Calculated properties

Crystal & Symmetry & Theory & Remark & Energy relative to the Cmce structure [meV/atom] \\
\hline
α-cristobalite SiO$_{2}$ & - & r²SCAN & doubtful: it includes the strain energy of another functional's geometry & -10.40 \\
SnO & P6$_{3}$mc & SevenNet-0 (machine-learned potential) & doubtful: it includes the strain energy of another functional's geometry & 301.2 \\